Within r2SCAN+rVV10, ZrCp(NMe2)3 adsorbed on bare GaAs(110) (coverage 0.74 per nm², intact) is found to have a min. d(Zr–As), adsorbate Zr to surface As of 3.26 Å, a min. d(N–Ga), adsorbate N to surface Ga of 2.02 Å, a largest change in Zr-N bond length on adsorption of 0.323 Å, a largest change in Zr-C bond length on adsorption of -0.045 Å and a largest change in C-N bond length on adsorption of 0.029 Å.